## Tl₈S₃I₂(310) surface (C2/m)
r2SCAN+rVV10 results
E_surf: 0.3 J/m2

## henmilite (Ca2Cu[B(OH)4]2(OH)4) (P-1)
HSE06 results
calculated smallest direct gap: 4.41 eV

## GdFeAl₄ intermetallic (Pmma)
r2SCAN results
maximum atomic magnetic moment μ_max: 7.14 μ_B
Js: 0.00 T
magnitude of the spin polarization at the Fermi level: 0.00 %

## Sr4Cu2O7 (P21/c)
r2SCAN+U+rVV10 results
calculated smallest direct gap: 1.17 eV

## A-La₂O₃(011̄2) surface
r2SCAN results
E_surf: 0.9 J/m2

## neodymium aluminum silicide Nd₂Al₃Si (Pmm2), (110) surface plane
r2SCAN results
E_vac − EF: 3.8 eV

## rubidium lithium lead oxide RbLiPbO₃ (Cmcm)
r2SCAN+rVV10 results
net spin moment: 0.0 μB/atom

## barium hafnium oxide Ba₃Hf₂O₇ (I4/mmm)
HSE06 results
net spin moment: 0.0 μB/atom

## orthorhombic CaCl2 (Pnnm)
the RPA on formation and cohesion (on r2SCAN's orbitals) results
formation energy in the random phase approximation: -2.73 eV atom⁻¹
atomisation energy per atom within the random phase approximation (RPA): 4.02 eV atom⁻¹
experiment: formation enthalpy -794 kJ/mol (orthorhombic), cohesive energy 290.7 kcal/mol

## lithium manganese hydride LiMnH₃ (Pmmn)
the RPA on a reaction (on r2SCAN's orbitals) results
mean ΔE_RPA for complete H₂ loss: 0.54 eV per molecule

## zirconium iron germanide ZrFe₄Ge₂ (Pnnm)
PBEsol+DMFT at 600 K with a fixed double counting, paramagnetic results
calculated paramagnetic-phase band gap from dynamical mean-field theory: 0.0 eV
ratio of the DMFT effective mass to the band mass: 3.60
Sommerfeld coefficient γ per formula unit from DMFT: 190.2 mJ/(mol K²)
largest single-axis instantaneous local moment from dynamical mean-field theory: 2.25 μ_B
maximum single-axis long-lived local moment of the paramagnetic phase from DMFT: 1.60 μ_B

## Hf3ZnO (Pm-3m)
the RPA on the bulk modulus (on r2SCAN's orbitals) results
B0 (RPA): 146.3 GPa

## MnFeAl₄ intermetallic (P4/mmm)
r2SCAN results
shear elastic modulus: 91 GPa
elastic modulus (E): 215 GPa

## barium chromium oxide Ba₄Cr₃O₁₀ (I4/mmm)
r2SCAN results
density ρ: 6.42 g/cm3
decomposition energy ΔEd (compound minus competing phases): 98 meV atom⁻¹
cohesion energy: 5.40 eV atom⁻¹

## PrTiGe (P4/nmm)
r2SCAN results
formation energy from the elements: -0.7 eV atom⁻¹

## CaCu5-type ThNi₅(202̄1) surface
r2SCAN results
E_vac − EF: 3.9 eV